First-principles data

CdS2Sn (R3m), two-dimensional crystal, 1-layer; PBE+D3; computed energy gap 0.91 eV